Calculated properties

Zn2Ni2LaMg (space group P-3m1) / SevenNet-0 (machine-learned potential) / formation energy from the elements -0.30 eV/atom
LiNaK2Te2 (space group P-4m2) / DFT-PBEsol / formation energy from the elements -1.00 eV/atom
InGa2AlSb4 (space group Pmm2) / SCAN / formation energy from the elements -0.16 eV/atom
Zn3La2Ge (space group Pmm2) / PET-MAD-S 1.6 (machine-learned potential) / formation energy from the elements -0.62 eV/atom
MnTe5 (space group P2/m) / DFT-r2SCAN / formation energy from the elements -0.15 eV/atom
CaSr5O6 (space group C2/m) / r²SCAN+D3(BJ)-ATM / formation energy from the elements -3.06 eV/atom
PtZrHfSe6 (space group Cm) / optB88-vdW (remark: doubtful: it includes the strain energy of another functional's geometry) / formation energy from the elements -1.03 eV/atom
TiGa2MgO6 (space group R3) / RPA@r²SCAN / formation energy from the elements -2.62 eV/atom
PbZrHf2O8 (space group I-4) / DFT-PBEsol / formation energy from the elements -2.83 eV/atom
Sc4YLa3Sb4 (space group I4mm) / DFT (LDA) (remark: doubtful: it includes the strain energy of another functional's geometry) / formation energy from the elements -0.92 eV/atom
Mg2PdNi (space group P4/mmm) / DFT-PBEsol / formation energy from the elements -0.39 eV/atom
SnCoAg2 (space group P63/mmc) / DFT-PBEsol / formation energy from the elements 0.18 eV/atom
Zn3NCl2I (space group Pm) / vdW-DF3-opt2 / formation energy from the elements -0.73 eV/atom
Ta2SiGe (space group Cmmm) / DFT-r2SCAN / formation energy from the elements -0.14 eV/atom
MgHg2BeTe4 (space group P-4m2) / TPSS (remark: doubtful: it includes the strain energy of another functional's geometry) / formation energy from the elements -0.33 eV/atom
Au2Ag4Y4CaSr (space group Imm2) / DFT-r2SCAN / formation energy from the elements -0.51 eV/atom
GaCd2NaSe4 (space group I-42m) / rev-vdW-DF2 / formation energy from the elements -0.69 eV/atom
Cu2WTa (space group Pm) / DFT (LDA) / formation energy from the elements 0.16 eV/atom
RuZrSi2 (space group R-3m) / DFT-HSE06 / formation energy from the elements -0.81 eV/atom
Fe2SrBaO6 (space group Fm-3m) / rSCAN (remark: doubtful: it includes the strain energy of another functional's geometry) / formation energy from the elements -2.19 eV/atom
PtNaPS4 (space group I4/mcm) / DFT-r2SCAN / formation energy from the elements -0.69 eV/atom
InIrTiSr (space group F-43m) / PET-OMat-S (machine-learned potential) / formation energy from the elements 0.01 eV/atom
ZrHf5O6 (space group P-6) / DFT-r2SCAN / formation energy from the elements -2.81 eV/atom
CePdAs (space group P63/mmc) / DFT (LDA) / formation energy from the elements -1.06 eV/atom